First-principles data

orthorhombic RbHClF (space group Pmn2<sub>1</sub>, No. 31)
functional: GW (G0W0 from r²SCAN)
computed band gap: 8.99 eV

monoclinic HfZrSe<sub>2</sub>S<sub>4</sub> (space group Pm, No. 6)
functional: HSE06 with spin-orbit coupling
computed band gap: 1.12 eV

monoclinic Na<sub>3</sub>Sb<sub>2</sub>Br<sub>9</sub> (space group C2, No. 5)
functional: HSE06
computed band gap: 1.78 eV

orthorhombic KCuHfTeS<sub>2</sub> (space group Cmcm, No. 63)
functional: HSE06
computed band gap: 0.47 eV

orthorhombic RuPd<sub>2</sub> (space group Immm, No. 71)
functional: PBEsol
computed band gap: 0.00 eV

Cs2SO4 (space group Fddd)
functional: HSE06
computed band gap: 6.27 eV

monoclinic CaAc<sub>2</sub>HfS<sub>6</sub> (space group P2<sub>1</sub>/c, No. 14)
functional: HSE06
computed band gap: 3.14 eV

monoclinic Al<sub>2</sub>Se<sub>3</sub> (dialuminum triselenide) (space group Cc, No. 9)
functional: HSE06
computed band gap: 2.90 eV
measured: band gap = 3.1 eV (α, monoclinic)

orthorhombic Na<sub>2</sub>TiSe<sub>2</sub>S (space group Pmmn, No. 59)
functional: HSE06
computed band gap: 2.17 eV

chalcopyrite copper thiogallate (space group I-42d, No. 122)
functional: r2SCAN
computed band gap: 1.25 eV
measured: band gap = 2.33 eV

α-TiNI (space group Pmmn)
functional: r2SCAN
computed band gap: 0.11 eV

tetragonal ScZrN (space group I4<sub>1</sub>md, No. 109)
functional: r2SCAN
computed band gap: 0.00 eV

trigonal BaAlGeF (space group P3m1, No. 156)
functional: HSE06
computed band gap: 0.93 eV

cubic NaH (sodium hydride) (space group F-43m, No. 216)
functional: GW (G0W0 from r²SCAN)
computed band gap: 6.32 eV

Sr9MgSi10P20 (space group I-4)
functional: HSE06
computed band gap: 1.70 eV

tetragonal BaSrTl<sub>6</sub> (space group P4/mmm, No. 123)
functional: r2SCAN
computed band gap: 0.00 eV

trigonal TlAlMo<sub>2</sub>O<sub>8</sub> (thallium aluminum molybdate) (space group P-3m1, No. 164)
functional: DD-r²SCANH with spin-orbit coupling
computed band gap: 6.30 eV

trigonal Ca<sub>2</sub>MgSb<sub>2</sub> (space group P-3m1, No. 164)
functional: r²SCAN+rVV10
computed band gap: 0.16 eV

CsCuSe (space group Cmcm)
functional: PBEsol
computed band gap: 1.47 eV

cubic La<sub>3</sub>Ga (space group Pm-3m, No. 221)
functional: PBEsol
computed band gap: 0.00 eV
measured: band gap = 0 eV (Cu3Au type, a metal, no gap)

rhombohedral Ge<sub>2</sub>TeSe (space group R-3m, No. 166)
functional: HSE06+D3
computed band gap: 0.32 eV

orthorhombic Li<sub>2</sub>SbAs (space group P2<sub>1</sub>2<sub>1</sub>2<sub>1</sub>, No. 19)
functional: an optimally tuned hybrid with spin-orbit coupling
computed band gap: 0.97 eV

zinc-blende lithium fluoride (space group F-43m, No. 216)
functional: r2SCAN
computed band gap: 8.66 eV
measured: LiF (Fm-3m): band gap = 13.6 eV (direct, at zone centre)

tetragonal ZrNi<sub>2</sub>Si<sub>2</sub> (space group I4/mmm, No. 139)
functional: PBEsol
computed band gap: 0.00 eV

antiperovskite Co<sub>3</sub>PdN
functional: r2SCAN
computed band gap: 0.00 eV

hexagonal YZn<sub>3</sub>N<sub>3</sub> (space group P6<sub>3</sub>/mmc, No. 194)
functional: DD-r²SCANH with spin-orbit coupling
computed band gap: 1.90 eV

double perovskite Cs<sub>2</sub>AgInF<sub>6</sub>
functional: HSE06
computed band gap: 4.30 eV

tetragonal ZrHg<sub>5</sub>Cd<sub>3</sub> (space group I4mm, No. 107)
functional: r²SCAN+rVV10
computed band gap: 0.00 eV

tetragonal NaRe<sub>3</sub>O<sub>9</sub> (space group P4/mmm, No. 123)
functional: r2SCAN
computed band gap: 0.00 eV

W2PSe4Cl3 (space group R3)
functional: HSE06
computed band gap: 2.04 eV

Ru3OsB8 (space group Pmm2)
functional: r2SCAN
computed band gap: 0.00 eV

rhombohedral PbSnSe<sub>2</sub> (space group R-3m, No. 166)
functional: HSE06
computed band gap: 0.13 eV